Computed values

Crystal, Case, Functional, Shortest adsorbate-surface Ru-Ru bond length [angstrom], "r_max(Ru–C), adsorbate-internal bonds [angstrom]", d_max(C-C) within the adsorbate [angstrom]
Ru(tmm) adsorbed on Ru(0001) precovered with 11.8 O per nm², "1.02 nm² cell, tmm: trimethylenemethane", rev-vdW-DF2, 2.54, 2.23, 1.44